Formula & Case & Method & Remark & Average majority-spin V d-level energy in the conduction band above the valence-band edge [eV] & Minimum energy of the spin-majority V d level in the CB, measured from the valence band maximum [eV] & top of the V d level for majority spin inside the conduction band, VBM-referenced [eV] & Occupancy of the majority-spin V d-like state in the CB [%] & V character of the majority spin V d-derived conduction-band level [%] \\
\hline
SiGe (space group F-43m) doped with 3.7×10²⁰ cm⁻³ V occupying 1.56% of the Si sublattice & long-range-ordered alloy, regularly spaced neutral dopants, constrained to the pristine r2SCAN cell, no SO coupling & TASK on r2SCAN geometries & not checked against measurements & 1.37 & 1.09 & 1.61 & 0.0 & 48 \\